Simulation summary

formula  symmetry  case  theory  remark  result
Pd4Zn2GaSn  P4/mmm  -  DFT-r2SCAN  -  lattice parameter a 4.320 Å; unit cell dimension c 6.456 Å
Sr3Lu2O5Te  P4/mmm  -  DFT-HSE06  -  calculated E_gap 3.0 eV
wolframite-type MgWO4  P2/c  Ir substituting for W, 1 in 8  DFT-r2SCAN  doubtful: two programs disagree under PBEsol  highest spin moment of any atom 1.191 μ_B
K2SiAs2  Ibam  -  evGW0@r2SCAN  -  calculated largest spacing between adjacent energy levels near the Fermi level 1.952 eV; calculated energy gap between occupied and unoccupied states 1.952 eV
LiBa4Ta3O12  Im-3m  neutral Vac_O (5-fold site), simulation box of 40 atoms  MGGAC  doubtful: the moment doesn't fit the electron count, so bands are partly filled on this k-mesh  net spin magnetic moment per cell 1.552 μ_B; highest spin moment of any atom 0.278 μ_B
α-WP2(010) slab  -  4.7 Å thick film  DFT-r2SCAN  -  DOS within ~0.2 eV of E_F 0.549 states/eV per atom
BaSrSbI  R3m  -  SevenNet-0 (machine-learned potential)  -  c44 12.21 GPa; ν_VRH 0.314; longitudinal sound speed in the polycrystalline material 3.259 km/s; transverse acoustic velocity v_T in polycrystalline form 1.697 km/s; Debye temperature derived from elastic moduli 160.8 K
Mg2Pb2Se3Te(010) slab  P1  8.3 Å thick film  DFT (LDA)  -  CBM depth below vacuum 3.7 eV
CrCo5(010) slab  Amm2  7.4 Å thick film  DFT-PBEsol  doubtful  work function 4.5 eV
HgC4N2H4Br2(100) slab  C2/m  11.9 Å thick film  DFT-r2SCAN  -  CBM depth below vacuum 3.8 eV
ordered Ba0.5Sr1.5Zn  P4mm  -  DFT-r2SCAN  -  calculated E_gap 0.0 eV
La2RuPt3P4  P-4m2  neutral Vac_La, pure-element reservoirs, 30-atom supercell  PET-OMAD-S (machine-learned potential)  -  defect formation energy 4.0 eV